Calculated properties

[WC] Ta3NbC2 (P2/m): near-Fermi-level density of states (DOS, window half-width ≈ 0.4 eV) = 0.329 states/eV per atom
[DFT (PBE)] RuCo2Ni2Si10 (#166), ε_biax = +2% in the (0001) plane, all other strains zero: near-Fermi-level density of states (DOS, window half-width ≈ 0.4 eV) = 0.308 states/eV per atom, strain energy Es = 12.01 meV/atom, avg. in-plane stress (+ = tension) = 6.670 GPa
[DFT-LDA] W3SnS3Se5 (#156): near-Fermi-level density of states (DOS, window half-width ≈ 0.4 eV) = 0.165 states/eV per atom
[DFT (PBE)] Ti4NiCu3Al4 (#6), (001) in-plane biaxial strain of -0.75%: near-Fermi-level density of states (DOS, window half-width ≈ 0.4 eV) = 0.834 states/eV per atom, spin polarization near the Fermi level = 2.91 %, maximum spin magnetic moment on a single atom = 0.809 μ_B, strain energy Es = 1.491 meV/atom, avg. in-plane stress (+ = tension) = -2.039 GPa